amorphous InGaZnO4 of low density (5.24 g/cm³), Zn atom (bonded to 4 O at 1.89 to 2.10 Å), defect-free, quenched sample 7 by DFT (r2SCAN) (remark: such values missed their lab check; a learned potential made the glass) → ⁶⁷Zn quadrupole coupling C_Q (eQV_zz/h) 25.8 MHz, asymmetry parameter of the nuclear quadrupole interaction 0.85
cubic diamond (carbon), Ba_C by DD-RSH-CAM → most positive stable charge state 2 e, lowest stable net charge -2 e
gas-phase reaction e + Te(OH)2 → OH⁺ + Te(OH) + 2e by r2SCAN-D4//ωB97X-D3(BJ) (remark: not checked against measurements) → thermochemical threshold E_th(0 K) 15.77 eV
densified a-SiO2, one triplet O2 molecule by r2SCAN on r2SCAN+rVV10 geometries (remark: not checked against measurements; the glass is a bond-switching model; the search can miss sites where the gas takes an electron or reacts) → ΔE_sol (free gas → lowest-energy site, negative if exothermic, median over 5 cells) 0.13 eV
(CH3)3CN* dissociation to CH3C(CH2)(CH3)N* + H* over Si-precovered, Si-terminated tetragonal MoSi2(112) (16.9 adatoms/nm²), 1.24 nm² cell by rev-vdW-DF2 (remark: the layer has a lower arrangement that the search missed; the surface itself rearranges; counts from the reactant's rearranged layer) → r(C···H) of the scissile bond in the transition structure 1.79 angstrom, ν_imag of the transition state (magnitude, slab frozen) 998 cm-1, q_ads(TS), net Bader charge -1.83 e, zero-point energy contribution to the forward activation barrier -0.18 eV
gas-phase dissociation MoO2(NMe2) → MoO(NMe2) + O by PBE0-D3(BJ)//ωB97X-D3(BJ) (remark: not checked against measurements) → BDE at 0 K 6.43 eV
third saddle point along the reaction path for Si–Ge bond rupture by HF in water-solvated SiH2(OH)-Ge(SiH3)3 (cluster model for SiGe), 3 further explicit waters, etchant at 1 mol/L, associative path; at this point: H transfer by ωB97M-V/SMD//B3LYP-D4 → partial charge on the central Si from IAO population analysis 1.45 e, IAO charge q(Ge) of the leaving atom -0.47 e
Nb (space group Im-3m), free-standing 1.73 nm diameter [111] nanowire, 37 atoms per repeat, 300 K, current along the wire by PBEsol on rescaled r2SCAN geometries (remark: not checked against measurements; functionals differ widely on its moments; its moments gain little, and may vanish with more k-points; the k-mesh may miscount a channel) → conductance in the ballistic limit 25.5 G₀, ballistic conductance normalised to cross-sectional area 0.856 ×10¹⁵ S/m², Sharvin conductance per unit area relative to the bulk value 0.446, σ/σ_bulk in the constant relaxation time approximation with τ = τ_bulk 0.246
[Co(CH2N5)2(H2O)4](aq), octahedral, quartet, ligand bound by 2 ring N; ligand, in any protonation state: 5-aminotetrazolate by ωB97M-V/SMD//B3LYP-D4 with no outer waters → Wiberg index of the bond between cobalt and the ligand's endocyclic nitrogen 0.23, smallest Co–O(water) Wiberg bond index (WBI) 0.12, largest Co–O(water) Wiberg bond index 0.15
hydroxylated α-Al2O3(0001), with 15.3 bridging OH per nm², band of the bend of CH bonded to two C (mixed with the skeletal bend at CH bonded to two C and Hf; the 4th highest in wavenumber of 7 such; one mode per cell) at the reacting site after the step O-H* + Hf(MeCp)2Me(OMe) → O-Hf(MeCp)2(OMe)* + CH4, 1.4 nm² cell by r2SCAN+rVV10 (remark: such values missed their lab check in r2SCAN+rVV10; the product may have lower forms) → harmonic frequency 959 cm-1
bare Cu(111), ordered monolayer of the thiol C6H6S (R-SH → RS* + ½ H2, R = phenyl) by BEEF-vdW on rev-vdW-DF2 geometries (remark: this kind of calculation missed its lab check; without the metal adatoms that real thiolates bind) → surface coverage that minimizes the energy per molecule (out of 3.64, 4.55 and 5.21) 3.64 molecules/nm²
hydroxylated m-HfO2(-111) termination (per nm²: 2.3 terminal OH, 2.3 μ-OH, 2.3 H2O) by HSE06 ΔSCF on r2SCAN+rVV10 geometries (remark: its lab check passed, but had no case like this; its calibration, in a metal, may not carry over) → bulk-like Hf 4f7/2 binding energy at about 5 Å depth (vacuum-level reference, calibrated using one measured line) 20.83 eV
4H-silicon carbide, (V_Si + N_C) complex, 4H polytype, charge -1, spin 1, on the hexagonal site of C and the quasi-cubic site of Si, about Cs symmetry, nucleus: Si with 4 C at 1.82 to 1.92 Å, 3.67 Å from the atom with the most spin by r2SCAN on HSE06 geometries → Voronoi spin population of the atom 0.001 electrons
dissociative electron attachment to gas-phase CHCl2I yielding CHClI⁻ + Cl by PBE0-D3(BJ)//ωB97X-D3(BJ) (remark: not checked against measurements) → thermochemical threshold E_th(0 K) 1.56 eV
the gas-phase dissociative ionization e⁻ + GeHBr → GeBr + H⁺ + 2 e⁻ by PBE0-D3(BJ)//ωB97X-D3(BJ) (remark: not checked against measurements) → thermochemical threshold E_th(0 K) 16.30 eV
Cl/V_C-graphene (one Cl atom, single vacancy, free-standing sheet) by r2SCAN+rVV10 (remark: the atom probably desorbs more easily than it passes) → zero-point correction to the barrier to pass through the sheet from where it lands 0.02 eV